amorphous gallium zinc oxide with an atomic Ga:Zn ratio of 1:5, O atom (bonded to 4 Zn; 3.82 Å from the defect) at an O vacancy (charge +2; the missing O was bonded to 4 Zn; nearest metals Zn at 2.1 Å, Zn at 2.6 Å, Zn at 2.7 Å, Zn at 2.8 Å and Zn at 3.4 Å) by LAK on r2SCAN geometries (remark: such values missed their lab check; a learned potential made the glass) → quadrupole coupling C_Q of ¹⁷O -2.87 MHz
gaseous RuCl(CO)3, name: tricarbonylchlororuthenium by G0W0@ωB97X-D3(BJ)//ωB97X-D3(BJ) (remark: not checked against measurements) → binding energy of occupied level 13 (counted from the highest, with levels of like energy grouped) 16.3 eV, binding energy of occupied level 14 (counted from the highest, with levels of like energy grouped) 17.1 eV, binding energy of occupied level 15 (counted from the highest, with levels of like energy grouped) 19.4 eV, binding energy of occupied level 16 (counted from the highest, with levels of like energy grouped) 19.9 eV, binding energy of occupied level 17 (counted from the highest, with levels of like energy grouped) 20.1 eV, binding energy of occupied level 18 (counted from the highest, with levels of like energy grouped) 23.2 eV